Calculated properties

r2SCAN meta-GGA gives KNi5SiAs2 (P4/mmm, #123) a magnetic moment per atom of 0.00 μB/atom.
r2SCAN meta-GGA predicts that Tl4Cd3F12 (R-3m, #166) has an enthalpy of formation of -2.19 eV/atom.
r2SCAN meta-GGA gives Be2VN3 (Cc, #9) a magnetic moment per atom of 0.00 μB/atom.
r2SCAN meta-GGA gives NpIr2Si2 (P4/nmm, #129) a calculated band-gap energy of 0.00 eV.
r2SCAN meta-GGA gives K4Ta3NbO12 (R-3m, #166) a magnetic moment per atom of 0.00 μB/atom.
r2SCAN meta-GGA predicts that Rb2Fe3O2(BO3)2 (C2, #5) has a mass per unit volume of 3.87 g/cm3, a formation energy ΔEcp relative to the most competing phases of 94 meV per atom and a cohesive energy of 5.35 eV/atom.
r2SCAN meta-GGA gives PbPtF6 (R-3m) a mass per unit volume of 7.87 g/cm3 and a cohesive energy of 3.71 eV/atom. Experimentally, it has a density of 7.98 g/cm³ (BaGeF6 type, powder).
DFT (PBE) gives VNiAs (Pnma, #62) a rigidity modulus of 64 GPa and a Young modulus of 171 GPa.